Task: estimate the rev-vdW-DF2 result for the Rh(100) surface with adsorbed Rh(CF₃C(O)CC(CF₃)O) (remark: a bond is so stretched that an adsorbate may be little more than its pieces; a ligand is bound by another atom than usual).
Answer: sum of net atomic Bader charges over the adsorbate -1.12 e, adsorbate-induced work function change, one adsorbate per 1.82 nm² 0.07 eV and highest harmonic wavenumber of the adsorbate 1477 1/cm

Task: estimate the HSE06 on r2SCAN geometries result for interstitial Cu at the core of the 30° Shockley partial dislocation with P core atoms in GaP [F4̄3m] (Burgers vector 1/6⟨112⟩, line along ⟨110⟩, glide plane (111), core structure: glide set, with its core atoms paired along the line, one defect per 15.4 Å of line) (remark: the same calculation in r2SCAN missed its lab check in Si; includes the potential of a charged line, which depends on the cell).
Answer: binding energy to the dislocation (positive = attractive) for a mid-gap Fermi level, charge state -1 at the core and +1 in the bulk 1.39 eV, binding energy to the dislocation in charge state +1 (positive = attractive) 0.03 eV and binding energy to the dislocation in charge state -1 (positive = attractive) 3.29 eV

Task: estimate the rev-vdW-DF2 result for the band of the umbrella of CH3 bonded to Si (one mode per cell) at the reacting site after the step SiH3CH3(g) → SiH3* + CH3* (at the two atoms of one dimer (bare Si and bare Si)) on otherwise H-terminated Si(001)-2×1 (2.4 nm² cell) (remark: the product may have lower forms).
Answer: harmonic frequency 1227 1/cm

Task: estimate the HISS result for the H-decorated O vacancy close to the interface of Al₂O₃ on Ge(001) (0.4 Å into the amorphous Al2O3 from interface 1, the upper (001) face of Ge against Al2O3) (remark: one site in one model; includes a wider rearrangement of the stack; its rebonding leaves an atom further out short of a bond; the same calculation in HSE06 missed its lab check).
Answer: Et − Ev (+1/-1), Ge 0.88 eV

Task: estimate the r2SCAN+rVV10 result for the band of the O-H stretch of OH bonded to Al (one mode per cell) at the reacting site after the step Al-O-H* + Hf(NMe2)4 → Al-O-Hf(NMe2)3* + HNMe2 (earlier: AlMe3 monomer binds at O-H and loses Me as CH4, then H2O replaces the grafted group's Me with OH, releasing CH4 (twice)) on low-cristobalite SiO₂(101) (single-silanol coverage: 4.9 nm⁻²) (1.6 nm² cell) (remark: such values missed their lab check in r2SCAN+rVV10; the product may have lower forms).
Answer: harmonic frequency 3880 1/cm, anharmonic wavenumber estimated from a Morse potential 3695 1/cm and harmonic frequency of the deuterated isotopologue (D replacing H) 2826 1/cm

Q: What does HISS give for the vacancy–H complex (V_O–Hᵢ) in monoclinic HfO₂ (on the O site with 4 Hf neighbours at a mean 2.20 Å, net spin 0 μB at charge -1 and 1 μB at charge -2) (remark: the host also self-traps holes; such values missed their lab check)?
A: The 0 K emission peak width (FWHM) for capture of a VBM hole by the -2 charge state is 0.48 eV.

Task: estimate the GGA-PBEsol result for vanadium-doped TiO₂ (anatase) with titanium vacancies (Ti sites per 16 f.u.: 4 substituted, 1 empty) (lowest arrangement found, stress-free, space group C2, the ideal anatase cell's axes a ≤ b, single domain at 0 K and fixed strain) (remark: the same calculation in r2SCAN+rVV10 missed its lab check; a very soft mode makes the permittivity uncertain along one axis; the cell is polar, so this may be a frozen ferroelectric's response).
Answer: lowest principal static dielectric constant 25.3, middle principal value of the diagonalised static permittivity tensor 111 and max. principal static k-value 151

Q: What does LAK on r2SCAN geometries give for an O atom (bonded to 1 In, 1 Ga and 2 Zn; 3.59 Å from the defect) at an O vacancy (charge 0; the missing O was bonded to 2 Ga and 2 Zn; nearest metals Zn at 1.5 Å, Ga at 1.5 Å, Zn at 2.3 Å, Ga at 2.3 Å and Ga at 3.5 Å) in amorphous phase of In-Ga-Zn-O with 1:3:2 cation stoichiometry (remark: such values missed their lab check; a learned potential made the glass)?
A: The ¹⁷O quadrupole coupling C_Q (eQV_zz/h) is 3.76 MHz.

Q: What does RPBE ΔSCF on r2SCAN+rVV10 geometries give for a surface Ru atom (bonded to 3 H and 9 Ru, and to C of the adsorbate; 0.4 Å above the adsorbate-free surface's top heavy atom) beside intact adsorbed CF2 on H_fcc/Ru(0001) at θ_H = 1 (coverage 0.99 per nm²) (remark: its lab check passed, but had no case like this; at best metastable, as a reacted form is lower; a bond of the surface opens)?
A: The EB(Ru 3d5/2) (EF = 0, calibrated to one experimental line) is 280.09 eV and the Ru 3d5/2 binding energy shift relative to the substrate peak is 0.10 eV.

Task: estimate the r2SCAN+rVV10 result for Be/Zr co-doped rocksalt GaN with 25% Be and 25% Zr on the cation sites (stress-free, one quasi-random Ga24Be12Zr12N48 cell) (remark: this method missed its lab check).
Answer: total energy relative to the wurtzite structure 433.4 meV per formula unit

Q: What does r²SCAN give for an O atom (bonded to 3 Ga; 3.57 Å from the defect) at interstitial H (charge +1; as a hydroxyl; nearest metals Ga at 2.3 Å, Ga at 2.4 Å, In at 2.8 Å, Ga at 3.0 Å and Ga at 3.0 Å) in a-In-Ga-O (cation ratio In:Ga = 1:2) (remark: such values missed their lab check; a learned potential made the glass)?
A: The ¹⁷O quadrupole coupling C_Q (eQV_zz/h) is 5.34 MHz and the EFG asymmetry parameter η is 0.46.

Q: What does ωB97M-V//ωB97X-D3(BJ) give for the gas-phase dissociation LaH(tBu)2⁺ → LaH(tBu) + tBu⁺ (remark: not checked against measurements)?
A: The reaction energy for dissociation at 0 K is 2.98 eV.

Q: What does RPBE on r2SCAN+rVV10 geometries give for the Ru/o-ZrO₂/Ru stack in short circuit ((111)-oriented Pca2_1 film, (0001)-oriented metal) (6 cation planes thick, hcp Ru strained to fit the film, abrupt single-domain model, polarization counted from cubic fluorite, with 1/2 O removed and 1/2 F added for each outermost cation at its top interface, polarized toward the top interface) (remark: not checked against measurements)?
A: The internal electric field along the film normal (positive along the polarization) is 0.9 MV/cm.

Task: estimate the HSE06 on r2SCAN+rVV10 geometries result for HfO₂ (polar orthorhombic, No. 29) doped with Gd on 6.25% of cation sites and F on 3.12% of anion sites (stress-free, one quasi-random Hf30Gd2O62F2 cell, lowest unconstrained path found for polarization reversal in 32 formula units) (remark: not checked against measurements).
Answer: ferroelectric switching energy barrier 64.9 meV per formula unit

Task: estimate the r²SCAN result for bulk fcc Cu without defects (pulled normal to (221) at 0 K with the lateral lattice held and no shear, in its smallest cell, which allows no slip).
Answer: mean in-plane stress at the peak normal stress, tension positive 12.2 GPa

Task: estimate the PBEsol on HSE06 geometries result for the Li–Ti complex (Li_Mg–Ti_Mg) in MgO (charge 0, spin 1/2, about Cs symmetry, nucleus: O with 1 Ti at 2.07 Å and 5 Mg at 2.12 to 2.20 Å, 2.07 Å from the atom with the most spin).
Answer: ¹⁷O A_iso 1.29 MHz, A_dip(¹⁷O) (A∥ = A_iso + 2A_dip) -0.32 MHz, e²qQ/h for ¹⁷O -0.36 MHz and Voronoi spin population of the atom -0.004 electrons

Q: What does B2GP-PLYP-D3(BJ)//ωB97X-D3(BJ) give for the gas-phase dissociative ionization e⁻ + S(NHMe)(NEtMe) → S(NHMe)⁺ + NEtMe + 2 e⁻ (remark: not checked against measurements)?
A: The thermochemical reaction threshold ΔE(0 K) is 10.17 eV.

Task: estimate the PBEsol on rescaled r2SCAN geometries (VASP) result for substitutional Zn solute on the Ag site at a coherent (111) twin boundary in Ag [Fm3̄m] (relative to its site in the bulk) (remark: not checked against measurements).
Answer: segregation energy in a hexagonally stacked layer 0.0 Å from the fault centre -0.015 eV and E_seg (cubic stacking, 2.4 Å from the fault midplane) -0.004 eV

Q: What does spin-polarized r2SCAN+rVV10 on geometries relaxed without spin give for a short-circuited TiN(111)/Hf₀.₅Zr₀.₅O₂(001)/TiN(111) capacitor with a polar Pca2_1 film and Ti-terminated electrodes (8 cation planes thick, ordered alloy, rock-salt TiN strained to fit the film, abrupt single-domain model, polarization counted from cubic fluorite, with 1/6 O removed for each outermost cation at its top interface, at the bottom electrode) (remark: the same calculation in r2SCAN+rVV10 missed its lab check; a band edge is near the Fermi level in r2SCAN+rVV10, so carriers may spill into the film; electrons in the film probably pin an interface's barrier; includes any change in the interface's bonding)?
A: The n-type Schottky barrier for P away from the electrode relative to P toward it is 0.39 eV.

Task: estimate the r²SCAN result for amorphous W₃₉Si₂₃N₃₈ with one added Ta atom (relaxed from the largest voids, mean over sites) (remark: this method missed its lab check; a learned potential made the glass; the glass settled further at some sites; other atoms move most in some hops; single hops understate the barrier to diffusion).
Answer: energy barrier of the most facile single hop 1.85 eV and E_sol at the saddle point of the easiest hop, referenced to bulk Ta 1.22 eV

Task: estimate the HSE06 + one-dimensional multiphonon theory result for F substituting for As (F_As) in AsGa (net spin 1 μB at charge +1 and 0 μB at charge 0) (remark: one charge is never the lowest (negative U); it has rearranged away from the named sites; one vibration describes it poorly; such values missed their lab check badly, and real capture can be far faster).
Answer: direct multiphonon-emission cross section for valence-band hole capture at 300 K, q = 0 1.2e-16 cm², direct multiphonon-emission cross section for valence-band hole capture at 150 K, q = 0 2e-18 cm², direct multiphonon-emission cross section for valence-band hole capture at 450 K, q = 0 4.2e-16 cm², direct multiphonon hole capture coefficient at 300 K for the defect in charge state 0 1.9e-09 cm³/s and apparent activation energy Eσ for hole capture at charge 0, from the cross-section near 300 K 0.10 eV

Task: estimate the rev-vdW-DF2 result for HCl_ad on the RhAl(110) facet terminated by both Al and Rh and already bearing O adatoms at an areal density of 8.9 nm⁻² (1.01 nm² cell) (remark: this method missed its lab check on clean surfaces; the surface itself rearranges; an adsorbed state may be short-lived; only a state on top of the layer, and a chemisorbed one may have been missed; may include a further rebuilding of the surface).
Answer: adsorbate binding energy (negative = attractive) -0.38 eV

Q: What does r2SCAN+rVV10 give for a single manganese adatom at a close-packed step of Al(100) (remark: the adatom is metastable, as it's lower once it enters or rearranges the surface)?
A: The relative energy of the lower-edge step site (terrace = 0) is -0.366 eV.

Q: What does r²SCAN give for a Zn atom (bonded to 4 O; 3.17 Å from the defect) at an O vacancy holding one H (charge -1; as H on metal; the missing O was bonded to 2 Ga and 1 Zn; nearest metals Ga at 1.4 Å, Ga at 1.6 Å, Zn at 1.7 Å, Zn at 3.2 Å and Zn at 3.3 Å) in a-Ga-Zn-O (cation ratio Ga:Zn = 1:5) (remark: such values missed their lab check; a learned potential made the glass; it may ionize in a larger cell; metals trap two of the electrons, and in HSE06 such forms are almost never as stable as charge +1)?
A: The ⁶⁷Zn quadrupole coupling C_Q (eQV_zz/h) is 15.9 MHz and the EFG asymmetry parameter η is 0.61.